Calculated properties

[LAK on r²SCAN geometries] amorphous In-Ga-Zn oxide (In:Ga:Zn = 10:1:1), O atom (bonded to 3 In; 3.53 Å from the defect) at an O vacancy holding one H (charge -1; as H on metal; the missing O was bonded to 3 In; nearest metals Ga at 1.6 Å, In at 2.1 Å, In at 2.1 Å, In at 2.2 Å and In at 3.9 Å) (remark: such values missed their lab check; a learned potential made the glass; it may ionize in a larger cell; metals trap two of the electrons, and in HSE06 such forms are almost never as stable as charge +1): C_Q(¹⁷O) = -4.14 MHz
[r²SCAN+rVV10] β-Si3N4(0001) slab capped with 6.0 NH2/nm² and 6.0 NH/nm², etch step (*N)2(*NH)Si(CH3) + H2O(g) → (*N)2Si(CH3)(OH)···*NH2 (H2O adding across the Si-N back bond (to *NH)), 1.50 nm² slab model: out-of-plane dipole change per cell with the reaction products still adsorbed (relative to the surface before reaction, positive outwards) = -0.09 e Å
[transition-state theory on HSE06-D3(BJ)//r²SCAN+rVV10] amorphous SiO2 with an areal OH density of 4.1 groups/nm², reaction O-H* + O-AlMe2* → (O)2AlMe* + CH4 (later ligand exchange; following O-H* + AlMe3 → O-AlMe2* + CH4; the grafted Al is bonded to one O and one OH of the surface), lateral cell area of 1.45 nm² (remark: r2SCAN+rVV10 missed its lab check on barriers; a higher saddle may lie on the way; one patch of a glass that a learned potential made): log10(k/s⁻¹) at 100 °C = 5.2, log10(k/s⁻¹) at 200 °C = 6.7, log10(k/s⁻¹) at 300 °C = 7.7, log10(k/s⁻¹) at 400 °C = 8.4
[DD-r²SCAN] MgO (magnesium oxide), complex formed by a nitrogen-for-oxygen substitution and a vacancy on the magnesium sublattice, most favourable atomic arrangement for each defect charge (remark: not checked against measurements): Ω_rel for q = -2 with EF at the valence-band maximum = 7.2 Å³, relaxation volume for q = -2, EF at the CBM = -13.5 Å³